DFT results

At the DFT (r2SCAN) level, rock-salt CdO (partner: SrTiO3(001)) shows an adhesion energy per unit area on SrTiO₃(001) from r2SCAN DFT of 1.20 J m⁻².